Calculated properties

compound	case	functional	remark	result
clean ruthenium (0001) surface	ordered monolayer of the alcohol C8H18O (R-OH → RO* + ½ H2, R = octyl), 4.54 molecules per nm², 2 per cell	optB88-vdW on rev-vdW-DF2 geometries	not checked against measurements	reaction energy per molecule (from the uncoated surface and the gas, negative if favourable) -1.64 eV
bare Co(0001)	ordered monolayer of the phosphonic acid C2H7O3P (R-PO(OH)2 → RPO3H* + ½ H2, R = ethyl), 3.81 molecules per nm², 1 per cell	rev-vdW-DF2	not checked against measurements	reaction energy per molecule (from the uncoated surface and the gas, negative if favourable) -1.78 eV; reaction energy per area (from the uncoated surface and the gas, negative if favourable) -6.8 eV/nm²; work function of the uncoated surface 5.23 eV
clean copper (100) surface	ordered monolayer of the thiol C11H24S (R-SH → RS* + ½ H2, R = undecyl), 3.94 molecules per nm², 1 per cell	BEEF-vdW on rev-vdW-DF2 geometries	not checked against measurements; without the metal adatoms that real thiolates bind	reaction energy per molecule (from the uncoated surface and the gas, negative if favourable) -1.71 eV
clean molybdenum (110) surface	ordered monolayer of the phosphonic acid C11H23O3P (R-PO(OH)2 → RPO3H* + ½ H2, R = undec-10-enyl), 4.77 molecules per nm², 1 per cell	optB88-vdW on rev-vdW-DF2 geometries	not checked against measurements	reaction energy per molecule (from the uncoated surface and the gas, negative if favourable) -4.16 eV